Simulation summary

Q: What does r2SCAN give for YScNiSi₂ (C2/m, No. 12)?
A: The bulk elastic modulus is 112 GPa.

Task: estimate the r2SCAN result for Zr2NiP (P21/m).
Answer: volume 17.7 Å^3/atom